Simulation summary

r2SCAN+SOC gives electrons in hexagonal YbAuBi (P63mc, no. 186) (remark: The undoped crystal's own electrons and holes change the coefficient by 10 μV/K or more up to 10²¹ per cm³ at 300 K, up to 10²¹ at 600 K and up to 10²¹ at 900 K, and the second set's often at heavier doping and lower temperature too. Those values hang on the overlap, and on giving electrons and holes the same relaxation time. r2SCAN can close a real gap) a maximum PF/τ at 300 K of 36 ×10¹⁰ W/(m K² s), a maximum PF/τ at 600 K of 79 ×10¹⁰ W/(m K² s) and a maximum PF/τ at 900 K of 98 ×10¹⁰ W/(m K² s).

r2SCAN+rVV10 and r2SCAN gives BaLa2Ge2S8 (Cc) a largest thickness-shear coupling k² of 3.7 %, a highest transverse thin-film piezoelectric coefficient e31,f of 0.32 C/m² and a maximum harvesting FOM (e31,f)²/(ε_0ε_r) of 0.94 GPa.